Simulation summary

formula, space group, system, functional, remark, mean free path below which phonons carry 50% of the heat [nm]
indium gallium zinc oxide, R3m, "lithium atom occupying a gallium lattice site, modeled as ordered, q = -2 defects at 1E20/cm³, 300 K, single-mode relaxation-time approximation, no phonon scattering by electrons or holes", r2SCAN + T-matrix and Boltzmann transport, "this method missed its lab check on dopants that give free carriers; the defect's scattering is probably a little low; the real, disordered material conducts heat much less well", 180